Simulation summary

rev-vdW-DF2 gives RuH(PF₃)(ads) → Ru(PF₃)(ads) + H(ads) on the Ru(0001) surface a Ru-H distance in the transition state (breaking bond) of 2.15 Å, a magnitude of the transition state's imaginary frequency (rigid slab) of 138 cm-1, a net Bader charge on the adsorbate in the transition state of -0.24 e and a zero-point correction to the forward barrier of -0.05 eV.